Computed values

1. single copper adatom on copper (100) with manganese on a quarter of the top-layer lattice sites: RPBE (remark: not checked against measurements; the added element's arrangement is assumed) adatom migration barrier for hopping in the most favorable direction 0.475 eV, barrier for replacement of a surface-layer atom by the adatom (exchange process) 0.802 eV
2. β-ZrF4(100) surface, reaction Zr* + 4 F* + 3 iPrOH(g) → Zr vacancy + ZrF(OiPr)3(g) + 3 HF(g) at a top Zr atom (originally bonded to 6 F), periodic surface cell, 1.54 nm² in area: rev-vdW-DF2//r2SCAN+rVV10 (remark: r2SCAN+rVV10 missed its lab check on which materials etch) ΔE_rxn per atom removed (overall reaction) 3.73 eV
3. a free-standing (001) film of 6 cation layers cut from polar orthorhombic (Pca21) Hf0.5Zr0.5O2, polar axis c, Hf and Zr in alternate planes, 1×2 cell, with 2 × (OH⁻ added on the positive face and H⁺ added on the negative face), doped with 2 N for O and 1 O vacancy per 53 Å² cell, dopants in the outermost cation layer at the polarization's negative face: one-shot HSE06 on r2SCAN+rVV10 orbitals and geometries (remark: the same calculation in r2SCAN+rVV10 missed its lab check; includes a lasting rearrangement of the host; includes the doped film's leaving its phase with the dopants in the middle) segregation energy relative to the middle of the film (negative if favorable) -0.535 eV per N
4. the reaction COH* → CO* + H* on W(110): harmonic transition-state theory on rev-vdW-DF2 (remark: this method missed its lab check on barriers) log10 k_fwd (s⁻¹) at 200 °C 4.2, log10 k_fwd (s⁻¹) at 300 °C 5.7, log10 k_fwd (s⁻¹) at 400 °C 6.8, log10(k_rev/s⁻¹) at 300 °C, per site at unit coverages -1.2
5. gas-phase ion-pair formation e⁻ + AlMe3(OH2) → AlMe3⁻ + H2O⁺ + e⁻: PBE0-D3(BJ)//ωB97X-D3(BJ) (remark: not checked against measurements) 0 K thermochemical threshold energy 13.04 eV
6. Al at the coincidence-site interface joining Cu(001) to TiN(001), A = 0.83 nm² per solute, coincidence lattice of 13:9 surface meshes, azimuthal rotation 33.7°, TiN strained by 1.5% and 1.5%: r2SCAN meta-GGA (remark: not checked against measurements; an idealized interface, with no sites tried inside the TiN) minimum segregation energy over all sites, relative to a substitutional site in bulk Cu (negative if bound) -0.21 eV
7. zirconium(III) nitride (Fm-3m), neutral V(N): optB86b-vdW on r2SCAN geometries (remark: not checked against measurements) formation energy referenced to N2 3.50 eV
8. gaseous SeOF3, name: trifluorooxoselenium: PBE0-D3(BJ)//ωB97X-D3(BJ) (remark: not checked against measurements) vertical ionization potential 12.24 eV, adiabatic ionization energy 10.36 eV, vertical electron affinity EA_v 3.90 eV, first VDE of the corresponding monoanion 5.52 eV
9. a-Si3N4 surface at coverages of 4.3 nm⁻² for NH2 and 4.3 nm⁻² for NH, O atom (in CH3O3S; bonded to S, and to Si of the surface) of reacted MeSO3H (split into CH3O3S (on Si) and H (on N)), θ = 0.86 nm⁻²: PBEsol ΔSCF on r2SCAN+rVV10 geometries (remark: not checked against measurements; one small patch, and a learned potential made the glass; the surface is metastable, as it has a lower form; other products may be lower) O 1s binding energy minus that of O bonded to S in gaseous CH3SO3H -1.12 eV
10. amorphous In-Ga-Zn oxide (In:Ga:Zn = 2:3:1), O atom (bonded to 1 In and 2 Ga; 2.60 Å from the defect) at interstitial H (charge -1; as H on metal; nearest metals Ga at 1.6 Å, In at 2.2 Å, Ga at 3.0 Å, Zn at 3.0 Å and Ga at 3.3 Å): HSE06 on r2SCAN geometries (remark: such values missed their lab check; a learned potential made the glass; usually not the lowest form at this charge; includes a lasting rearrangement of the glass) C_Q(¹⁷O) 5.88 MHz
11. interstitial C at the coincidence interface of Al-terminated θ-CuAl2(001) with Ti(0001), area per solute 1.08 nm², surface cell ratio 3:15, relative rotation 15°, residual Ti strain 0.1% / -3.6%: DFT (PBEsol) (remark: the same calculation in r2SCAN missed its lab check; an idealized interface, with no sites tried inside the Ti; the partner has distorted; the interface was relaxed in a higher electronic state; the conductor would break within itself first) Rice-Wang change in work of separation per solute atom, solute on the CuAl2 fracture surface (negative if embrittling) 2.46 eV
12. aqueous equilibrium [Sn(H2O)5]²⁺ + C2H4O7P2⁴⁻ ⇌ [Sn(C2H4O7P2)(H2O)2]²⁻ + 3 H2O, ligand, in any protonation state: 1-hydroxyethane-1,1-diphosphonate: PBE0-D3(BJ)/SMD//B3LYP-D4 with 12 explicit outer waters (remark: the same calculation in ωB97M-V/SMD missed its lab check; the method's mean absolute error on like measurements is 2.2 log units) binding constant expressed as log10 K at 25 °C 21.0
13. native oxide of molybdenum, modeled as amorphous MoO3 with 4.1 OH per nm², H2O adsorbed on a full inhibitor layer of (dimethylamino)trimethylsilane (bound by SiMe3(NMe2) + H* → SiC3H9* + C2H7N; 2.7 per nm²), supercell area 1.46 nm², p_gas = 10 Pa: transition-state theory on HSE06-D3(BJ)//r2SCAN+rVV10 (remark: r2SCAN+rVV10 missed its lab check on layers' densities and losses; one patch of a glass that a learned potential made) log10 of the equilibrium fractional coverage by the intact molecule at 250 °C, ignoring reactions -9.3
14. Al7ScN8 (Cm), Sb(Al), ordered alloy, Wyckoff position 2a, coordinated by 4 N at an average distance of 1.91 Å: r2SCAN with HSE06 band edges (remark: a charge may not be stable; the host's gap may be too narrow) transition level ε(2+/+) measured from the VBM 2.92 eV, transition level ε(2+/+) measured down from the CBM 2.42 eV, transition level ε(+/0) measured from the VBM 3.04 eV, transition level ε(+/0) measured down from the CBM 2.30 eV
15. gas-phase reaction Al(N(CH3)2)2(EtCp) → AlH(N(CH3)2)(EtCp) + CH3NCH2: ωB97M(2)//PBE0-D3(BJ) (remark: the same calculation in ωB97M-V missed its lab check on main-group barriers) enthalpy of activation at 298 K for a single step 182.2 kJ mol⁻¹
16. Ta(NMe2)5 adsorbed on Mo(110), with half a layer of O in threefold hollows (2×1), coverage 0.89 per nm², intact: rev-vdW-DF2 (remark: not checked against measurements; at best metastable, as a reacted form is lower in r2SCAN+rVV10) E_ad (negative values indicate attraction to the surface) -1.21 eV